Simulation summary

GaAlB₂N₄ (space group Amm2, no. 38) by optB86b-vdW → bulk modulus 259 GPa
Y₂VAsO₈ (space group I4̄m2, no. 119) by PBEsol → bulk modulus 137 GPa
MgCd2ZnO4 (space group Pm) by PBE0-1/3 → bulk modulus 124 GPa
Sr₂EuAl (space group P4mm, no. 99) by PBEsol → bulk modulus 19 GPa
LaLuTa2O8 (space group C2) by MACE-MPA-0 (machine-learned potential) → bulk modulus 143 GPa
CaAu₂In (space group P4/mmm, no. 123) by vdW-DF-cx → bulk modulus 76 GPa
CoPtFe (space group Imm2) by PET-OMat-S (machine-learned potential) → bulk modulus 189 GPa
CaMg₂Al₂N₄ (space group Cm, no. 8) by PBEsol → bulk modulus 133 GPa
ZrTaNb₂ (space group Fm3̄m, no. 225) by PBEsol → bulk modulus 161 GPa
Cu₃NbSe₂Te₂ (space group Cmm2, no. 35) by PBEsol → bulk modulus 39 GPa
W3Rh2Pt (space group P3m1) by SevenNet-l3i5 (machine-learned potential) (remark: doubtful: the cell is unstable against strain in DFT) → bulk modulus 269 GPa
Mg4Bi2O (space group I4/mmm) by PBEsol → bulk modulus 57 GPa